At the DFT-PBEsol level, trimanganese silicide (Pm-3n) (remark: doubtful) shows a Debye temperature derived from elastic moduli of 585.3 K.